First-principles data

DFT (r2SCAN) run on Rh₂LaBaN₂ [P-4m2] finished: (ρλ)_max (worst transport axis) = 165 ×10⁻¹⁶ Ω m²